Computed values

Task: estimate the mBEEF result for PuCo<sub>2</sub> (Fd-3m, #227) (remark: doubtful).
Answer: electronic DOS in a window of about ±0.2 eV centered on the Fermi energy 2.218 states/eV per atom, spin polarisation in the vicinity of the Fermi level 88.75 % and maximum local spin moment 5.579 Bohr magnetons

Q: What does r2SCAN meta-GGA give for Y<sub>2</sub>N (P6<sub>3</sub>mc, #186)?
A: The electronic DOS in a window of about ±0.2 eV centered on the Fermi energy is 0.819 states/eV per atom.

Task: estimate the mBEEF result for V2Cu5Pd (P-4m2).
Answer: electronic DOS in a window of about ±0.2 eV centered on the Fermi energy 0.989 states/eV per atom

Task: estimate the LAK result for CrAl<sub>2</sub>Mo<sub>2</sub>C<sub>5</sub> (R3m, #160).
Answer: electronic DOS in a window of about ±0.2 eV centered on the Fermi energy 0.435 states/eV per atom, spin polarisation in the vicinity of the Fermi level 12.51 % and maximum local spin moment 2.203 Bohr magnetons

Q: What does r2SCAN meta-GGA give for PtLi5 (C2/m)?
A: The electronic DOS in a window of about ±0.2 eV centered on the Fermi energy is 0.363 states/eV per atom.

Q: What does r²SCAN+rVV10 give for CoIr<sub>3</sub> (Pm-3m, #221) (biaxial ε<sub>∥</sub> = +2.4%, (001) plane)?
A: The electronic DOS in a window of about ±0.2 eV centered on the Fermi energy is 1.445 states/eV per atom, the average Fermi velocity is 3.923 10⁵ m/s, the total energy per atom referenced to zero strain is 26.81 meV atom⁻¹ and the avg. in-plane stress (+ = tension) is 12.96 GPa.

Q: What does HSE06 hybrid DFT give for Fe<sub>3</sub>SiO (Cmcm, #63)?
A: The electronic DOS in a window of about ±0.2 eV centered on the Fermi energy is 0.258 states/eV per atom, the spin polarisation in the vicinity of the Fermi level is -35.15 % and the maximum local spin moment is 3.295 Bohr magnetons.

Q: What does BEEF-vdW give for TiCo (Pm-3m, #221) (under uniaxial strain of -1.2% in the [111] direction)?
A: The electronic DOS in a window of about ±0.2 eV centered on the Fermi energy is 0.947 states/eV per atom, the average Fermi velocity is 3.350 10⁵ m/s, the spin polarisation in the vicinity of the Fermi level is 45.64 %, the maximum local spin moment is 0.974 Bohr magnetons, the magnetocrystalline anisotropy energy (MAE, easy axis positive) is 0.000 meV atom⁻¹ and the magnetocrystalline anisotropy energy per unit volume (positive values favor an easy axis) is -0.002 MJ/m³.